r2SCAN predicts that HgMg$_5$S$_2$Se$_2$Te$_2$ (space group P1, No. 1) has a lowest zone-centre optic mode frequency (negative when imaginary) of 37.23 cm^-1. PBEsol gives AlRu$_2$Ge (space group P4/mmm, No. 123) an aggregate shear-wave velocity V$_S$ of 3.425 km s⁻¹ and an elastic-constant Debye temperature T$_D$ of 481.6 K. r2SCAN predicts that ZnHgBeTe$_3$ (space group Imm2, No. 44) has an electron effective mass m* of 0.11 m_0. r2SCAN gives Cs2Al2P2S (space group C2/m) (+2% biaxial strain in the (001) plane) a computed band gap of 2.18 eV.